r2SCAN+rVV10 predicts that a surface Ti atom (bonded to 5 O, and to O of the adsorbate; 1.5 Å below the adsorbate-free surface's top heavy atom) beside adsorbed atomic O on hydroxyl-covered anatase TiO₂(001) with a terminal OH density of 4.7 × 10¹⁴ cm⁻² (areal coverage of 0.78 per square nanometer) (remark: the real surface's full reconstruction is left out; a bond of the surface opens) has a Ti-O bond length (min) of 1.78 angstrom, a length of the longest titanium–oxygen bond of 2.18 angstrom and a length of the Ti-O bond to the adsorbed species of 2.04 angstrom.